{"compound": "AgZnF6", "space_group": "P-31c", "method": "HSE", "computed band gap [eV]": 1.56}